Computed values

1. 4H-SiC (P6_3mc, no. 186), vacancy–Cl complex (V_Si–Cl_C), at the h site of C and the k site of Si, spin moment 1 μB in charge state 0 and 0 μB in charge state -1: HSE (remark: such values missed their lab check) relaxation energy (charge 0, from the geometry of charge -1) 0.35 eV, Huang Rhys factor (charge 0, from the geometry of charge -1) 5.1, effective phonon energy (charge 0, along the 0/-1 configuration coordinate) 60 meV, relaxation energy (charge -1, from the geometry of charge 0) 0.40 eV, Huang Rhys factor (charge -1, from the geometry of charge 0) 5.5, effective phonon energy (charge -1, along the 0/-1 configuration coordinate) 65 meV
2. diamond cubic Si (Fd-3m), N on Si's site next to interstitial C, net spin 0 μB at charge +1 and 1 μB at charge 0: DD-r2SCAN (remark: such values missed their lab check) relaxation energy (charge +1, from the geometry of charge 0) 0.24 eV, Huang Rhys factor (charge +1, from the geometry of charge 0) 9.3, effective phonon energy (charge +1, along the +1/0 configuration coordinate) 26 meV, relaxation energy (charge 0, from the geometry of charge +1) 0.17 eV, Huang Rhys factor (charge 0, from the geometry of charge +1) 5.7, effective phonon energy (charge 0, along the +1/0 configuration coordinate) 31 meV
3. α-quartz SiO2, vacancy–F complex (V_O–F_O), total magnetic moment 1 μB for q = 0 and 0 μB for q = -1, metastable configuration at q = 0: HSE (remark: it has rearranged away from the named sites; such values missed their lab check) relaxation energy (charge 0, from the geometry of charge -1) 2.41 eV, relaxation energy (charge -1, from the geometry of charge 0) 3.34 eV
4. alpha-Al2O3, N replacing O, net magnetization 1 μB (q = 0), 0 μB (q = -1): r²SCAN (remark: such values missed their lab check) relaxation energy (charge 0, from the geometry of charge -1) 1.38 eV, Huang Rhys factor (charge 0, from the geometry of charge -1) 19, effective phonon energy (charge 0, along the 0/-1 configuration coordinate) 65 meV, relaxation energy (charge -1, from the geometry of charge 0) 1.47 eV, Huang Rhys factor (charge -1, from the geometry of charge 0) 19, effective phonon energy (charge -1, along the 0/-1 configuration coordinate) 68 meV
5. rutile SnO2 (P4_2/mnm, no. 136), Tc replacing Sn, net magnetization 2 μB (q = +1), 3 μB (q = 0): DD-r2SCAN (remark: such values missed their lab check) relaxation energy (charge +1, from the geometry of charge 0) 0.87 eV, Huang Rhys factor (charge +1, from the geometry of charge 0) 14, effective phonon energy (charge +1, along the +1/0 configuration coordinate) 54 meV, relaxation energy (charge 0, from the geometry of charge +1) 0.94 eV, Huang Rhys factor (charge 0, from the geometry of charge +1) 16, effective phonon energy (charge 0, along the +1/0 configuration coordinate) 55 meV
6. HfZrO4 (Pc), vacancy of O next to a vacancy of Zr, on the O site with 1 Hf + 2 Zr neighbours at a mean 2.11 Å, net spin 0 μB at charge 0 and 1 μB at charge -1: DD-r2SCAN (remark: one charge is never the lowest (negative U); from an extrapolated curve; such values missed their lab check) relaxation energy (charge 0, from the geometry of charge -1) 3.39 eV, Huang Rhys factor (charge 0, from the geometry of charge -1) 44
7. HfO2 (Pca21), Sc on Hf's site, net spin 2 μB at charge +1 and 1 μB at charge 0: r²SCAN (remark: the same atoms are lower as another defect; one charge would lose its carrier to a band; from an extrapolated curve; such values missed their lab check) relaxation energy (charge +1, from the geometry of charge 0) 0.61 eV, Huang Rhys factor (charge +1, from the geometry of charge 0) 19
8. m-ZrO2, As replacing O, O site, CN = 3 (Zr), d_avg = 2.09 Å, M = 0 μB (q = +1), 1 μB (q = 0), metastable at q = +1: r²SCAN (remark: it has rearranged away from the named sites; a lower electronic state was found; one charge is never the lowest (negative U); such values missed their lab check) relaxation energy (charge +1, from the geometry of charge 0) 1.58 eV, Huang Rhys factor (charge +1, from the geometry of charge 0) 43, effective phonon energy (charge +1, along the +1/0 configuration coordinate) 33 meV, relaxation energy (charge 0, from the geometry of charge +1) 1.41 eV, Huang Rhys factor (charge 0, from the geometry of charge +1) 56, effective phonon energy (charge 0, along the +1/0 configuration coordinate) 21 meV
9. anatase TiO2 (I41/amd), Cu on Ti's site, net spin 5 μB at charge +2 and 4 μB at charge +1: r²SCAN (remark: the same atoms are lower as another defect; from an extrapolated curve; such values missed their lab check) relaxation energy (charge +2, from the geometry of charge +1) 0.66 eV, Huang Rhys factor (charge +2, from the geometry of charge +1) 16
10. bixbyite In2O3, vacancy–F complex (V_In–F_O), on In bonded to 6 O at 2.19 Å on average, magnetization 2 μB per cell at charge +2 and 1 μB per cell at charge +1: HISS (remark: the same atoms are lower as another defect; such values missed their lab check) relaxation energy (charge +2, from the geometry of charge +1) 1.20 eV, Huang Rhys factor (charge +2, from the geometry of charge +1) 37, effective phonon energy (charge +2, along the +2/+1 configuration coordinate) 29 meV, relaxation energy (charge +1, from the geometry of charge +2) 1.26 eV, Huang Rhys factor (charge +1, from the geometry of charge +2) 36, effective phonon energy (charge +1, along the +2/+1 configuration coordinate) 32 meV
11. InGaZnO4 (P2/m, no. 10), vacancy–W complex (V_Ga–W_In), with an ordered cation distribution, In sublattice site surrounded by 6 O at 2.19 Å on average, net spin moment 0 μB when the charge is 0 and 1 μB when it is -1, in a metastable geometry when it is 0: r²SCAN (remark: the same atoms are lower as another defect; one charge would lose its carrier to a band; such values missed their lab check) relaxation energy (charge 0, from the geometry of charge -1) 0.97 eV, Huang Rhys factor (charge 0, from the geometry of charge -1) 40, effective phonon energy (charge 0, along the 0/-1 configuration coordinate) 20 meV, effective phonon energy (charge -1, along the 0/-1 configuration coordinate) 19 meV, emission width at 0 K (hole capture at charge -1) 0.39 eV
12. wurtzite GaN (P63mc), Mn on Ga's site next to Sn on Ga's site, net spin 4 μB at charge +1 and 5 μB at charge 0: r²SCAN (remark: such values missed their lab check) relaxation energy (charge +1, from the geometry of charge 0) 0.57 eV, Huang Rhys factor (charge +1, from the geometry of charge 0) 11, effective phonon energy (charge +1, along the +1/0 configuration coordinate) 45 meV, relaxation energy (charge 0, from the geometry of charge +1) 0.63 eV, Huang Rhys factor (charge 0, from the geometry of charge +1) 12, effective phonon energy (charge 0, along the +1/0 configuration coordinate) 45 meV
13. C (Fd-3m), Sn on C's site next to a vacancy of C, net spin 1 μB at charge +1 and 2 μB at charge 0: HISS (remark: such values missed their lab check) relaxation energy (charge +1, from the geometry of charge 0) 0.05 eV, Huang Rhys factor (charge +1, from the geometry of charge 0) 0.43, effective phonon energy (charge +1, along the +1/0 configuration coordinate) 119 meV, relaxation energy (charge 0, from the geometry of charge +1) 0.05 eV, Huang Rhys factor (charge 0, from the geometry of charge +1) 0.43, effective phonon energy (charge 0, along the +1/0 configuration coordinate) 121 meV
14. hexagonal La2O3 (P-3m1, no. 164), Sn replacing La, net magnetization 1 μB (q = -2), 0 μB (q = -3): DD-r2SCAN (remark: one charge is never the lowest (negative U); the same atoms are lower as another defect; such values missed their lab check) relaxation energy (charge -2, from the geometry of charge -3) 0.94 eV, Huang Rhys factor (charge -2, from the geometry of charge -3) 40, effective phonon energy (charge -2, along the -2/-3 configuration coordinate) 18 meV, relaxation energy (charge -3, from the geometry of charge -2) 1.02 eV, Huang Rhys factor (charge -3, from the geometry of charge -2) 40, effective phonon energy (charge -3, along the -2/-3 configuration coordinate) 20 meV
15. β-Ga2O3, vacancy–C complex (V_O–C_O), on O bonded to 4 Ga at 2.01 Å on average and O bonded to 3 Ga at 1.87 Å on average, magnetization 0 μB per cell at charge +2 and 1 μB per cell at charge +1, not the lowest-energy form at charge +1: HSE (remark: one charge is never the lowest (negative U); from an extrapolated curve; such values missed their lab check) relaxation energy (charge +1, from the geometry of charge +2) 1.73 eV
16. zinc-blende GaAs (F-43m), Te on As's site next to a vacancy of As, net spin 0 μB at charge +2 and 1 μB at charge +1: HISS (remark: one charge is never the lowest (negative U); such values missed their lab check) relaxation energy (charge +2, from the geometry of charge +1) 0.50 eV, Huang Rhys factor (charge +2, from the geometry of charge +1) 39, effective phonon energy (charge +2, along the +2/+1 configuration coordinate) 13 meV, relaxation energy (charge +1, from the geometry of charge +2) 0.48 eV, Huang Rhys factor (charge +1, from the geometry of charge +2) 36, effective phonon energy (charge +1, along the +2/+1 configuration coordinate) 13 meV